the homogeneous gas-phase protolytic reaction between WCl5 and HCOOH producing W(HCOO)Cl4 and HCl was studied in PW6B95-D3(BJ)//ωB97X-D3(BJ) (remark: the same calculation in ωB97M-V missed its lab check on transition metals' reaction enthalpies; strong spin-orbit coupling is left out), where its enthalpy of reaction at 298 K equals -17.8 kJ mol⁻¹.
Within ωB97M(2)//PBE0-D3(BJ), the gas-phase reaction Al(CH3CH2CH2CH2)(CH3)2 → Al(CH3) + CH3CH2CH2CH2CH3 (remark: not checked against measurements) is found to have a reaction enthalpy at 298 K of 137.4 kJ mol⁻¹.
Within ωB97M(2)//PBE0-D3(BJ), the gas-phase reaction SiH3(NEtMe) → SiH3(NHMe) + C2H4 (remark: not checked against measurements) is found to have a reaction enthalpy at 298 K of 79.0 kJ mol⁻¹.
Within PBE0-D3(BJ)//ωB97X-D3(BJ), the gas-phase ligand exchange MoOF4 + AlCl3 → MoOClF3 + AlCl2F (remark: not checked against measurements) is found to have an enthalpy of reaction at 298 K of -4.8 kJ mol⁻¹.
Within ωB97M-V//ωB97X-D3(BJ), the abstraction reaction SiF4 + SiH3 → SiF3 + SiH3F in the gas phase is found to have an enthalpy of reaction at 298 K of 54.4 kJ mol⁻¹, a Gibbs free energy change for the reaction at 100 °C and 1 bar of 46.7 kJ mol⁻¹, a Gibbs free energy change for the reaction at 200 °C and 1 bar of 44.9 kJ mol⁻¹, a Gibbs free energy change for the reaction at 300 °C and 1 bar of 43.1 kJ mol⁻¹ and a Gibbs free energy change for the reaction at 400 °C and 1 bar of 41.3 kJ mol⁻¹.
Within PBE0-D3(BJ), the gas-phase reaction IrHF4 → IrF3 + HF (remark: not checked against measurements; spin-orbit coupling is treated only roughly; a ground state's spin is unsure) is found to have a reaction enthalpy at 298 K of 38.9 kJ mol⁻¹ and a reaction entropy ΔS_r (298 K, 1 bar) of 153 J/(mol K).
the gas-phase reaction Al(acac)Cl2 → Al(CH3C(O)CHC(CH2)O)Cl2 + H (acac: acetylacetonate) was studied in CCSD(T)//PBE0-D3(BJ) (remark: not checked against measurements), where its reaction enthalpy at 298 K equals 394.2 kJ mol⁻¹.
the gas-phase reaction Ge(nPr)Cl3 → GeHCl3 + propene was studied in ωB97M-V//PBE0-D3(BJ) (remark: not checked against measurements), where its reaction enthalpy at 298 K equals 131.8 kJ mol⁻¹, its free energy change ΔG for the reaction at 298 K, 1 bar equals 83 kJ mol⁻¹, its free energy change ΔG for the reaction at 500 K, 1 bar equals 47 kJ mol⁻¹ and its free energy change ΔG for the reaction at 700 K, 1 bar equals 11 kJ mol⁻¹.
Within PBE0-D3(BJ), the gas-phase reaction TiI4 + SiH4 → TiHI3 + SiH3I (remark: not checked against measurements) is found to have a reaction enthalpy at 298 K of 100.8 kJ mol⁻¹ and a reaction entropy ΔS_r (298 K, 1 bar) of 42 J/(mol K).
Within ωB97M-V//PBE0-D3(BJ), the gas-phase reaction GeMe3(iBu) → GeHMe3 + Me2C=CH2 (remark: not checked against measurements) is found to have a reaction enthalpy at 298 K of 95.8 kJ mol⁻¹, a free energy change ΔG for the reaction at 298 K, 1 bar of 48 kJ mol⁻¹, a free energy change ΔG for the reaction at 500 K, 1 bar of 13 kJ mol⁻¹ and a free energy change ΔG for the reaction at 700 K, 1 bar of -21 kJ mol⁻¹.
Within CCSD(T)//PBE0-D3(BJ), the gas-phase reaction SnCl3(NHiPr) → SnHCl3 + HN=CMe2 (remark: not checked against measurements) is found to have a reaction enthalpy at 298 K of 91.0 kJ mol⁻¹.
Within r2SCAN-D4//PBE0-D3(BJ), the gas-phase reaction IrF3 + NH3 → IrF2(NH2) + HF (remark: not checked against measurements; a ground state's spin is unsure) is found to have a reaction enthalpy at 298 K of -63.3 kJ mol⁻¹.
Within r2SCAN-D4//ωB97X-D3(BJ), the gas-phase oxidative addition Ru(C2H5)Cp(CO) + H2 → RuH2(C2H5)Cp(CO) (remark: the same calculation in ωB97M-V missed its lab check on transition metals' reaction enthalpies; a species has a lower, rearranged form) is found to have an enthalpy of reaction at 298 K of -34.0 kJ mol⁻¹.
the gas-phase reaction SiH3(NsBu2) → SiH2 + HNsBu2 was studied in ωB97M-V//PBE0-D3(BJ) (remark: not checked against measurements), where its reaction enthalpy at 298 K equals 261.4 kJ mol⁻¹, its free energy change ΔG for the reaction at 298 K, 1 bar equals 212 kJ mol⁻¹, its free energy change ΔG for the reaction at 500 K, 1 bar equals 178 kJ mol⁻¹ and its free energy change ΔG for the reaction at 700 K, 1 bar equals 144 kJ mol⁻¹.
the gas-phase ligand exchange TiBr4 + Al(CH3)2Cl → TiBr3Cl + Al(CH3)2Br was studied in PW6B95-D3(BJ)//ωB97X-D3(BJ) (remark: not checked against measurements), where its enthalpy of reaction at 298 K equals 2.7 kJ mol⁻¹.
the gas-phase reaction HfCl3(NEt2) → HfCl3(NHEt) + C2H4 was studied in r2SCAN-D4//PBE0-D3(BJ) (remark: not checked against measurements), where its reaction enthalpy at 298 K equals 85.4 kJ mol⁻¹.
Within PBE0-D3(BJ)//ωB97X-D3(BJ), the gas-phase reaction HfI4 + C6H5OH → Hf(OC6H5)I3 + HI (second reactant: a molecular model of a phenolic hydroxyl; surface modeled: an oxidised carbon mask, or a resist) (remark: not checked against measurements) is found to have an enthalpy of reaction at 298 K of -10.5 kJ mol⁻¹.
Within r2SCAN-D4//ωB97X-D3(BJ), the gas-phase reaction WF6 + SiCl(OSiH3)3 → WClF5 + SiF(OSiH3)3 (second reactant: a molecular model of a chloride; surface modeled: silica) (remark: not checked against measurements) is found to have an enthalpy of reaction at 298 K of -13.7 kJ mol⁻¹.
the gas-phase formation of RuHCl(CO)3 and AlH2Cl from RuCl2(CO)3 and AlH3 via ligand exchange was studied in r2SCAN-D4//ωB97X-D3(BJ) (remark: not checked against measurements), where its enthalpy of reaction at 298 K equals -141.5 kJ mol⁻¹.
the vapor-phase conversion of Ir(CH2CHCH2)(CO)3 into Ir(CH2CHCH2)(SiH3)2(CO)3 via Si2H6 oxidative addition was studied in PBE0-D3(BJ)//ωB97X-D3(BJ) (remark: the same calculation in ωB97M-V missed its lab check on transition metals' reaction enthalpies), where its enthalpy of reaction at 298 K equals -73.6 kJ mol⁻¹.
Within PW6B95-D3(BJ)//ωB97X-D3(BJ), the gas-phase reaction Si(CH3)3(NHSi(CH3)3) + Si(NH2)4 → Si(CH3)3(NHSi(NH2)3) + Si(CH3)3(NH2) (second reactant: a molecular model of an amino group; surface modeled: silicon nitride) (remark: not checked against measurements) is found to have an enthalpy of reaction at 298 K of 1.7 kJ mol⁻¹.
the gas-phase reaction GeH3Cl → GeH2 + HCl was studied in ωB97M-V//PBE0-D3(BJ) (remark: not checked against measurements), where its reaction enthalpy at 298 K equals 206.4 kJ mol⁻¹, its free energy change ΔG for the reaction at 298 K, 1 bar equals 164 kJ mol⁻¹, its free energy change ΔG for the reaction at 500 K, 1 bar equals 134 kJ mol⁻¹ and its free energy change ΔG for the reaction at 700 K, 1 bar equals 106 kJ mol⁻¹.
Within CCSD(T)//ωB97X-D3(BJ), the gas-phase reaction Si(CH3)3(OCH3) + Si(NH2)4 → Si(CH3)3(NH2) + Si(NH2)3(OCH3) (second reactant: a molecular model of an amino group; surface modeled: silicon nitride) (remark: not checked against measurements) is found to have an enthalpy of reaction at 298 K of 3.4 kJ mol⁻¹.
Within optB88-vdW//PBE0-D3(BJ), the gas-phase reaction Hdmap → CH3C(CH2)OH + HN(CH3)2 (Hdmap: 1-dimethylamino-2-propanol) (remark: not checked against measurements) is found to have a reaction enthalpy at 298 K of 57.8 kJ mol⁻¹.